DFT results

## ordered Si$_{0.5}$Sn$_{0.5}$ (No. 119)
WC results
average DOS within approximately ±0.2 eV of the Fermi level: 0.408 states/eV per atom
average band velocity magnitude at E$_{F}$: 12.52 10⁵ m/s

## hexagonal lanthanum oxide, -2% uniaxial strain parallel to [0001]
PBE results
remark: doubtful
hole effective mass (harmonic mean over directions): 1.855 m0

## ordered Rb$_{0.5}$K$_{0.5}$Cu (No. 225), at 2 GPa
AM05 results
V/N: 27.7 Å³/atom

## TaNb2CN2 (P-6m2)
LDA results
average DOS within approximately ±0.2 eV of the Fermi level: 0.406 states/eV per atom

## Cu$_{2}$OSe (No. 5)
LDA results
V/N: 14.2 Å³/atom

## Ru2Cl3I3 (Amm2)
rev-vdW-DF2 results
average DOS within approximately ±0.2 eV of the Fermi level: 0.703 states/eV per atom

## CdZnSeS (No. 25), -3% equibiaxial strain in (001)
PBE results
remark: doubtful
average electronic part of the relative permittivity: 7.017

## SrPbTi$_{2}$O$_{6}$ (No. 44), -1.5% uniaxial strain parallel to [001]
r2SCAN results
remark: doubtful
hole effective mass (harmonic mean over directions): 1.041 m0